Crystal  System  Theory  Remark  s contribution to the local spin moment in the PAW sphere [electrons]  Spin-up minus spin-down p occupancy of the atom's PAW sphere [electrons]  d contribution to the atomic spin moment inside the PAW sphere [electrons]
In-Ga-Zn oxide (amorphous, 1:4:1 metal atomic ratio)  In atom (neighbours O at 2.04, 2.11, 2.15, 2.18 and 2.22 Å; nearest metal Ga at 2.94 Å; 4.61 Å from the defect) at an O vacancy (charge +1; the missing O was bonded to 1 In and 2 Ga; nearest metals Ga at 1.7 Å, In at 2.2 Å, Ga at 2.7 Å, In at 3.4 Å and Ga at 3.4 Å)  LAK on r²SCAN geometries  a learned potential made the glass; this form is never the stable one in HSE06  0.007  0.005  0.002